Simulation summary

[LAK on r2SCAN geometries] a-InGaZnO₄ (low density, 5.53 g/cc), Zn atom (bonded to 4 O; 3.15 Å from the defect) at an O vacancy holding two H (charge +2; as one H on metal and a hydroxyl; the missing O was bonded to 2 In and 2 Zn; nearest metals In at 1.9 Å, In at 2.1 Å, Zn at 2.4 Å, Zn at 3.1 Å and Ga at 3.6 Å) (remark: such values missed their lab check; a learned potential made the glass; the sign means little, as η is near 1): ⁶⁷Zn NMR quadrupolar coupling parameter C_Q = 21.6 MHz